When Cs2SnCl6 (I4/mmm) (initial space group P21/c) is calculated with DFT-PBEsol, the energy relative to the Fm-3m structure is 0.04 meV/atom.

When K2PdS2 (Cmc21) is calculated with DFT-HSE06, the computed band gap is 2.37 eV.

When C3I3Sb3 (R-3c) (at p = 3 GPa) is calculated with HSE06+D3, the computed smallest direct gap is 1.427 eV and the hole mass (harmonic mean over directions) is 0.707 m_e.

When Cu2Cr3SbSe8 (R-3m) (↑↑↓ spin order) is calculated with DFT-r2SCAN, the largest spin moment on one atom is 3.047 μB and the energy relative to the parallel start is 41.24 meV per Cr atom.

We ran DFT-r2SCAN on TiNi2Ga (P4/mmm) (fixed TiNi2Al cell) (remark: without LO-TO splitting) and found that its highest zone-center phonon frequency is 284 cm-1.

When Hf2PtGe (P21/m) is calculated with DFT-HSE06, the computed band gap is 0.00 eV.

We ran DFT-r2SCAN on AgFeTi3O8 (Cm) and found that its computed gap between filled and empty bands at the mesh's k-points, which can be wider than the band gap (0 if under 0.1 eV) is 1.81 eV.

When CaO4 (C2/c) (fixed BaO4 cell) is calculated with DFT-r2SCAN, the mean distance to the nearest neighbour is 1.571 Å and the mean distance from the Ca site to its 14 nearest neighbours is 2.943 Å.